First-principles data

orthorhombic SnPt6Sc5 (Immm) / DFT-r2SCAN / interband imaginary permittivity ε″ at 3 eV 7.0 / interband imaginary permittivity ε″ at 5 eV 14